[WC] Sc5IrIn4 [P4/mmm], biaxially strained by +1% in the (001) plane: calculated bandgap energy = 0.00 eV
[r²SCAN+rVV10] Sc2Rh4SnGe [P4/nmm]: calculated bandgap energy = 0.00 eV
[r²SCAN+rVV10] WInO4 [P-3m1], (10-10) biaxial strain, ε_∥ = -3%, ε_⊥ = 0: calculated bandgap energy = 3.84 eV
[DFT (PBEsol)] Sc6BC [P2/m], (001) biaxial strain, ε_∥ = +1.6%, ε_⊥ = 0: calculated bandgap energy = 0.00 eV
[HSEsol] BiSbTe3, freestanding sheet, uniaxial ε = +1% along the shortest lattice translation: calculated bandgap energy = 1.11 eV
[r2SCAN meta-GGA] Ba4ZnCuF12 [C2/m] (remark: doubtful): calculated bandgap energy = 1.20 eV
[HSE12s] HfZr2Pt2NiAl3 [Cm]: calculated bandgap energy = 0.00 eV
[HSE06 hybrid DFT] Ru3Ga [Pm-3m], cell parameters taken from Fe3Ga: calculated bandgap energy = 0.00 eV
[r²SCAN+rVV10] KFe2S2 [I4/mmm]: calculated bandgap energy = 0.00 eV
[DFT (PBEsol)] MgFeCl6 [R-3], non-spin-polarized: calculated bandgap energy = 0.00 eV
[DFT-LDA] Si3TeO8 [C2]: calculated bandgap energy = 3.81 eV
[r²SCAN+rVV10] CaCoSb2 [P4/nmm], 6 GPa: calculated bandgap energy = 0.00 eV
[MN15-L] CuCdAlSe3 [Cm]: calculated bandgap energy = 0.87 eV
[HISS] C18H16N2O4 [P-1], at 3 GPa: calculated bandgap energy = 3.55 eV
[HSE06 hybrid DFT] Zr2N2O [C2/m]: calculated bandgap energy = 2.90 eV
[HSE03] Ti4W5 [P-3m1]: calculated bandgap energy = 0.00 eV